Task: estimate the PBEsol on HSE06 geometries result for a tin–niobium defect pair (Sn_Hf–Nb_Hf) in m-hafnia (charge -2, spin 1/2, about C1 symmetry, nucleus: Sn with 3 O at 2.15 to 2.25 Å, part of the defect, 3.22 Å from the atom with the most spin) (remark: the isotropic part lacks core polarization).
Answer: a_iso(¹¹⁹Sn) 297 MHz and A_dip(¹¹⁹Sn) (A∥ = A_iso + 2A_dip) -1.92 MHz